Computed values

Crystal & Symmetry & lab value & Theory & Modulus of rigidity [GPa] & Modulus of elasticity in tension [GPa] & Poisson's ratio σ & ρ [g/cm³] & B [GPa] & A^U \\
\hline
Y2Cu2In & Cmmm & - & r²SCAN & 27.4 & 73.3 & 0.34 & 6.52 & 73.6 & 2.1 \\
orthorhombic KCaF$_{3}$ & Pnma & KCaF3 (Pnma): density 2.67 g/cm³ (single crystal, laser host, lightly Yb-doped) & r²SCAN & 24.2 & 62.9 & 0.30 & 2.73 & 52.8 & 0.30 \\
CoPt3Te8 & C2/m & - & r2SCAN+rVV10 & 35.3 & 87.0 & 0.23 & 9.43 & 42.6 & 2.5 \\
B1 K1 S2 & R$\bar{3}$c & - & r²SCAN & 6.3 & 16.9 & 0.34 & 1.90 & 16.7 & 0.66 \\
C$_{8}$H$_{8}$N$_{4}$O$_{2}$S & Cc & - & r2SCAN+rVV10 & 6.5 & 16.1 & 0.25 & 1.62 & 6.8 & 4.5 \\
Cu8 Pt1 & I4/mmm & - & r²SCAN & 61.2 & 165 & 0.34 & 10.9 & 175 & 1.5 \\
Mn8 Mo1 Sc3 & P1 & - & r²SCAN & 63.4 & 147 & 0.16 & 5.79 & 71.8 & 0.06 \\
B2 La1 Rh2 & Fddd & - & r²SCAN & 50.1 & 137 & 0.37 & 8.06 & 171 & 1.0 \\
Al1 O1 Sc2 Ti1 & P4/mmm & - & r²SCAN & 73.0 & 181 & 0.24 & 3.78 & 115 & 0.06 \\
Cd2 Cu1 In1 S4 & I$\bar{4}$2m & - & r²SCAN & 21.2 & 57.5 & 0.36 & 4.75 & 66.1 & 1.2 \\
Ca4 In1 P2 Sn1 & Amm2 & - & r2SCAN+rVV10 & 19.4 & 49.3 & 0.27 & 3.35 & 35.0 & 0.47 \\
Ca3 Ge4 Ni2 & C2/m & - & r²SCAN & 40.6 & 102 & 0.25 & 4.96 & 67.7 & 0.46 \\
In1 Mo2 O8 Y1 & P$\bar{3}$m1 & - & r2SCAN+U & 13.7 & 36.3 & 0.32 & 3.78 & 30.9 & 0.89 \\
W2NiIr & Pmm2 & - & r²SCAN & 144 & 377 & 0.30 & 18.2 & 320 & 0.39 \\
Eu3 Ga4 Ni4 & I$\bar{4}$3m & - & r²SCAN & 37.8 & 98.8 & 0.31 & 7.91 & 85.5 & 0.01 \\
Heusler Rh$_{2}$MnPb & - & - & r²SCAN & 51.3 & 140 & 0.36 & 12.1 & 168 & 2.1 \\